DFT results

delta-Al3Ni2, Cr_Al center (6-fold site), 1 out of 18 by r2SCAN+rVV10 -> energy of substitution 2.14 eV